Calculated properties

Formula & Space group & Method & Phonon-limited resistivity at 300 K along the best direction in r2SCAN [μΩ cm] & Ratio of the highest to the lowest resistivity by direction in r2SCAN & Phonon-limited resistivity at 77 K by Ziman's formula in r2SCAN [μΩ cm] & Rise of the phonon-limited resistivity with temperature at 300 K in r2SCAN [% per K] & Drude lifetime of the electrons at 300 K in r2SCAN [fs] & Plasma energy in r2SCAN [eV] \\
\hline
CaCu$_{4}$Au & P$\bar{6}$m2 & DFT-r2SCAN & 5.01 & 1.97 & 1.38 & 0.352 & 17.5 & 6.13 \\